DFT results

Q: What does DFT (r2SCAN) give for Ni9SnSi2 [P4/mmm, no. 123] (remark: the magnetic order is undecided)?
A: The site magnetic moment (max.) is 0.12 Bohr magnetons, the volume magnetization μ0M is 0.04 T, the magnitude of the spin polarization at the Fermi level is 52 % and the min(E_non-FM) − EFM is 1 meV per magnetic atom.